aqueous [Co(NH3)(H2O)5]³⁺ (octahedral, singlet) was studied in ωB97M-V/SMD//B3LYP-D4 with no outer waters, where its intrinsic atomic orbital partial charge on cobalt equals 1.49 e, its intrinsic atomic orbital charge on the ammonia ligand equals 0.38 e, its mean IAO partial charge on the H₂O ligands equals 0.23 e and its net atomic charge of the most positive H from IAO population analysis equals 0.460 e.